Computed values

Na4GeSe4·14H2O (space group C2)
functional: r2SCAN+rVV10
in-plane electron effective mass: 0.60 m₀
DOS effective mass md* of the conduction band: 0.63 m₀
conduction-band effective DOS at 300 K: 1.2e+19 per cm³
energy separation to the next conduction band: 1.12 eV
effective hole mass: 27 m₀
effective hole mass in the layer plane: 36 m₀

ordered CrSeI0.5Br0.5 (space group Pmm2, no. 25)
functional: r2SCAN+rVV10
in-plane electron effective mass: 0.44 m₀
DOS effective mass md* of the conduction band: 2.7 m₀
conduction-band effective DOS at 300 K: 1.1e+20 per cm³
energy offset of the next same-spin conduction band: 0.01 eV
spin splitting between the conduction band edges: 1.44 eV
effective hole mass: 0.28 m₀

BaSbSe2F (space group P-1, no. 2)
functional: r2SCAN+rVV10
in-plane electron effective mass: 0.35 m₀
DOS effective mass md* of the conduction band: 1.1 m₀
conduction-band effective DOS at 300 K: 2.7e+19 per cm³
energy separation to the next conduction band: 0.32 eV
effective hole mass: 2.9 m₀
effective hole mass in the layer plane: 2.0 m₀

C4H6CuN8 (space group P21/c)
functional: r2SCAN+rVV10
in-plane electron effective mass: 17 m₀
DOS effective mass md* of the conduction band: 7.6 m₀
conduction-band effective DOS at 300 K: 5.2e+20 per cm³
energy offset of the next same-spin conduction band: 0.00 eV
spin splitting between the conduction band edges: 2.76 eV
effective hole mass: 14 m₀